When the band of the bend of OH bonded to two Al (the 2nd highest in wavenumber of 3 such; one mode per cell) at the reacting site after the step O-H* + SiPh(OMe)3 → O-SiPh(OMe)2* + MeOH on hydroxylated alpha-Al2O3 (0001) carrying 15.3 × 10¹⁴ bridging OH/cm² (in-plane cell area of 1.4 nm²) is calculated with rev-vdW-DF2 (remark: not checked against measurements; the product may have lower forms), the per-cell infrared absorption intensity for light polarized normal to the surface is 25 km/mol.
When TS2 for the aqueous H2O2 oxidation of the Ge-Si bond in the Ge(SiH3)(OH)2-SiH3 cluster model of SiGe (6 further explicit waters, etchant at 1 mol/L, multistep oxidation; at this point: H transfer) is calculated with ωB97M-V/SMD//B3LYP-D4, the Ge–Si(leaving group) Wiberg bond index is 0.79, the net atomic charge of the germanium centre from intrinsic atomic orbitals is 0.72 e and the IAO charge q(Si) of the leaving atom is 0.64 e.